With LAK, we obtain for cubic perovskite calcium titanium trioxide a unit cell dimension a of 3.874 Å. Experimentally, it has a = 3.81 Å (E2_1 (perovskite type), listed as cubic, diffraction).